step CH3CH(CH3)OH* → CH3C(CH3)OH* + H* on TMM-precovered Ru(0001) (2.9 TMM/nm²), 1.02 nm² cell, tmm: trimethylenemethane
functional: RPBE//rev-vdW-DF2
remark: the reactant is unbound in this method, so this means little
reaction barrier measured from the adsorbed reactant: 3.01 eV